ScRuGa in P-62m, neutral Ru-on-Ga antisite (next to 3 Ru and 6 Sc), 27-atom cell / r²SCAN / density of states within about 0.4 eV of the Fermi energy 0.538 states/eV per atom
Pt₅PdZn₂ in #55 / r²SCAN-L / density of states within about 0.4 eV of the Fermi energy 0.805 states/eV per atom
L10 VRh / GGA-PBEsol / density of states within about 0.4 eV of the Fermi energy 1.103 states/eV per atom
Y₆Pd₄MgGa in #139 / HISS / density of states within about 0.4 eV of the Fermi energy 0.481 states/eV per atom / highest Gamma-point phonon wavenumber of the calculated cell 257.8 cm-1 / formation energy referenced to the P4/mmm phases of Y₃Pd₂Mg and Y₃Pd₂Ga -1.86 meV/atom
Sn₅Te₆ in #12, substitutional antimony on the tin site (SbSn) (site 1 of 3), substitution level 1/15 / optB88-vdW / density of states within about 0.4 eV of the Fermi energy 0.500 states/eV per atom
Ca₄Pt₃ in #166 / r²SCAN+SOC / density of states within about 0.4 eV of the Fermi energy 0.342 states/eV per atom
Pd₆AuCu₂Sn₃ in #47 / mBEEF / density of states within about 0.4 eV of the Fermi energy 0.405 states/eV per atom
antiperovskite Ti₃AlC, substitutional gallium on the titanium site (GaTi), substitution level 1/24 / GGA-PBEsol / density of states within about 0.4 eV of the Fermi energy 0.659 states/eV per atom